Calculated properties

Formula  Case  Method  Remark  Result
amorphous In-Ga-Zn oxide (In:Ga:Zn = 3:2:1)  O atom (bonded to 2 In and 1 Ga at 1.82 to 2.33 Å), defect-free, quenched sample 5  HSE06 on r²SCAN geometries  such values missed their lab check; a learned potential made the glass  ¹⁷O C_Q 5.63 MHz
non-crystalline In-Zn oxide of metal composition In:Zn = 1:1  O atom (bonded to 4 In; 2.47 Å from the defect) at interstitial H (charge +1; as a hydroxyl; nearest metals Zn at 2.2 Å, In at 2.6 Å, In at 2.7 Å, In at 2.7 Å and In at 2.9 Å)  HSE06 on r²SCAN geometries  such values missed their lab check; a learned potential made the glass  ¹⁷O C_Q -1.53 MHz
amorphous In-Ga-Zn-O (In:Ga:Zn = 5:1:3)  O atom (bonded to 1 In and 2 Zn; 4.00 Å from the defect) at interstitial H (charge +1; as a hydroxyl; nearest metals Ga at 2.5 Å, In at 2.6 Å, In at 2.6 Å, In at 2.9 Å and In at 3.1 Å)  LAK on r²SCAN geometries  such values missed their lab check; a learned potential made the glass  ¹⁷O C_Q 4.03 MHz
amorphous Ga-Zn oxide (Ga:Zn = 1:2)  O atom (neighbours Ga at 1.89 Å (which has 3 O), Ga at 1.89 Å (5 O), Zn at 1.96 Å (4 O); 3.18 Å from the defect) at an O vacancy (charge 0; the missing O was bonded to 2 Ga and 1 Zn; nearest metals Zn at 1.5 Å, Ga at 1.9 Å, Ga at 2.4 Å, Ga at 2.9 Å and Zn at 3.2 Å)  LAK on r²SCAN geometries  such values missed their lab check; a learned potential made the glass; includes a lasting rearrangement of the glass  ¹⁷O C_Q 3.43 MHz; η (EFG) 0.62
non-crystalline In-Ga oxide of metal composition In:Ga = 1:1  O atom (bonded to 1 In and 3 Ga; 2.87 Å from the defect) at an O vacancy with one H 2.4 Å away (charge -1; as H on metal; the missing O was bonded to 1 In and 2 Ga; the metals nearest to the vacant site are Ga at 1.3 Å, In at 1.9 Å, Ga at 2.2 Å, Ga at 3.6 Å and In at 3.6 Å)  r2SCAN  such values missed their lab check; a learned potential made the glass; metals trap two of the electrons, and in HSE06 such forms are almost never as stable as charge +1  ¹⁷O C_Q 4.00 MHz; η (EFG) 0.41
amorphous In-Zn oxide (In:Zn = 1:2)  O atom (bonded to 1 In and 3 Zn; 3.07 Å from the defect) at an O vacancy holding two H (charge +2; as one H on metal and a hydroxyl; the missing O was bonded to 2 In and 2 Zn; nearest metals In at 2.1 Å, Zn at 2.1 Å, Zn at 2.4 Å, In at 2.8 Å and Zn at 3.0 Å)  LAK on r²SCAN geometries  such values missed their lab check; a learned potential made the glass  ¹⁷O C_Q -2.60 MHz
amorphous In-Ga-Zn oxide (In:Ga:Zn = 3:1:2)  O atom (of a hydroxyl; neighbours Zn at 1.92 Å (which has 4 O), In at 2.18 Å (7 O), In at 2.57 Å (6 O); H at 0.993 Å; 0.99 Å from the defect) at an O vacancy holding two H (charge +2; as one H on metal and a hydroxyl; the missing O was bonded to 1 In and 2 Zn; nearest metals Zn at 1.9 Å, Zn at 2.0 Å, In at 2.1 Å, In at 3.3 Å and Ga at 3.4 Å)  LAK on r²SCAN geometries  such values missed their lab check; a learned potential made the glass; the sign means little, as η is near 1  ¹⁷O C_Q -5.23 MHz; η (EFG) 0.81
amorphous In-Ga-Zn-O (In:Ga:Zn = 2:1:1)  O atom (bonded to 3 In; 3.48 Å from the defect) at an O vacancy holding one H (charge -1; as H on metal; the missing O was bonded to 1 In, 1 Ga and 1 Zn; nearest metals Ga at 1.5 Å, In at 1.9 Å, Zn at 2.4 Å, Ga at 3.4 Å and Ga at 3.6 Å)  HSE06 on r²SCAN geometries  such values missed their lab check; a learned potential made the glass; it may ionize in a larger cell; metals trap two of the electrons, and in HSE06 such forms are almost never as stable as charge +1  ¹⁷O C_Q 3.90 MHz
non-crystalline Ga-Zn oxide of metal composition Ga:Zn = 1:1  O atom (bonded to 2 Ga and 1 Zn; 2.85 Å from the defect) at an O vacancy holding one H (charge -1; as H on metal; the missing O was bonded to 2 Ga and 1 Zn; nearest metals Zn at 1.7 Å, Ga at 1.7 Å, Ga at 2.1 Å, Zn at 3.4 Å and Ga at 3.5 Å)  LAK on r²SCAN geometries  such values missed their lab check; a learned potential made the glass; metals trap two of the electrons  ¹⁷O C_Q 4.91 MHz
non-crystalline In-Ga oxide of metal composition In:Ga = 1:5  O atom (bonded to 3 In and 1 Ga; to 2 In and 1 Ga without the defect; 3.22 Å from the defect) at an O vacancy (charge +2; the missing O was bonded to 1 In and 2 Ga; nearest metals In at 2.3 Å, Ga at 2.5 Å, Ga at 2.9 Å, Ga at 3.1 Å and Ga at 3.3 Å)  r2SCAN  such values missed their lab check; a learned potential made the glass; includes a lasting rearrangement of the glass  ¹⁷O C_Q -3.17 MHz; η (EFG) 0.39
non-crystalline Ga-Zn oxide of metal composition Ga:Zn = 5:1  O atom (neighbours Ga at 1.83 Å (which has 4 O), Ga at 1.91 Å (4 O), Zn at 1.99 Å (4 O); 2.49 Å from the defect) at interstitial H (charge -1; as H on metal; nearest metals Ga at 1.6 Å, Ga at 2.3 Å, Ga at 2.8 Å, Ga at 2.9 Å and Zn at 3.0 Å)  LAK on r²SCAN geometries  such values missed their lab check; a learned potential made the glass; usually not the lowest form at this charge  ¹⁷O C_Q 5.71 MHz; η (EFG) 0.76
non-crystalline In-Zn oxide of metal composition In:Zn = 1:3  O atom (bonded to 4 In; 2.74 Å from the defect) at an O vacancy (charge +2; the missing O was bonded to 2 In and 2 Zn; nearest metals Zn at 2.1 Å, Zn at 2.5 Å, In at 2.5 Å, Zn at 2.9 Å and In at 2.9 Å)  HSE06 on r²SCAN geometries  such values missed their lab check; a learned potential made the glass; includes a lasting rearrangement of the glass  ¹⁷O C_Q 2.36 MHz